DFT results

CuBiO2 (space group P4mm) / SCAN / density of states within about 0.2 eV of the Fermi level 0.181 states/eV per atom / mean Fermi velocity 5.360 10⁵ m/s
spinel ZnAl2S4 / GGA-PBE / density 3.206 g/cm³ / mean distance to the nearest neighbour 2.374 Å / lattice constant a 10.09 Å / mean distance from the Zn site to its 4 nearest neighbours 2.353 Å [experiment: density = 3.3 g/cm³ (spinel, experimental density), a = 9.968 Å (spinel)]
IrCoNi2Si8 (space group Cm) / GGA-PBE / mean distance from the Ir site to its 8 nearest neighbours 2.454 Å
Zn2SiO4 (space group Fd-3m) / PBE+D4 / calculated smallest direct gap 2.594 eV [experiment: Zn2SiO4 (willemite, R-3): band gap = 5.4 eV]
BiSbAs2O10 (space group P-1) / WC (remark: without LO-TO splitting) / highest zone-center phonon frequency 769 cm⁻¹
B2 CoGa (space group Pm-3m), -3% biaxial strain in the (001) plane / LAK / calculated band gap 0.00 eV
Ag2BiPO6 (space group R3), -2.4% uniaxial strain along [0001] / PW91 (remark: doubtful) / density of states within about 0.2 eV of the Fermi level 0.212 states/eV per atom
Ga2GeSiO7 (space group Cm) / HSE / calculated smallest direct gap 4.751 eV
Na6PBi (space group P-6m2), +2.25% biaxial strain in the (0001) plane, other dimensions held / GGA-PBEsol / energy relative to the unstrained cell 3.874 meV/atom / mean in-plane stress, positive in tension 1.193 GPa
MgCdZn3S5 (space group R3m) / LDA (remark: doubtful: it includes the strain energy of another functional's geometry) / formation energy -0.93 eV per atom
PdAg5Sn2 (space group Pmm2) / RPBE / density of states within about 0.2 eV of the Fermi level 0.295 states/eV per atom
CeB6 (space group Pm-3m) / MACE-MPA-0 (machine-learned potential) / lowest optical phonon at the zone centre (negative if imaginary) 190.9 cm⁻¹